DFT results

Ga5AlP6 in P3m1, +2.25% shear deformation between [0001] and [1-100]
functional: GLLB-SC
remark: doubtful: the result may have an error that comes from the set-up or the analysis
directionally averaged hole effective mass (harmonic mean): 0.275 m_e

Hf4S7Se in P3m1, -1.5% biaxial strain in the (0001) plane
functional: LDA
directionally averaged hole effective mass (harmonic mean): 0.305 m_e